Simulation summary

DFT (r2SCAN) gives a Zn atom (with a share of the trapped electrons; neighbours O at 1.97, 2.04 and 2.12 Å; nearest metal Ga at 2.42 Å; 1.68 Å from the defect) at an O vacancy (charge 0; the missing O was bonded to 1 In, 1 Ga and 1 Zn; nearest metals Zn at 1.7 Å, Ga at 1.7 Å, In at 2.5 Å, Ga at 2.6 Å and In at 2.9 Å) in amorphous InGaZnO4 (remark: a learned potential made the glass; includes a lasting rearrangement of the glass) a gain of s electrons in the atom's sphere (relative to the same atom without the defect) of 0.08.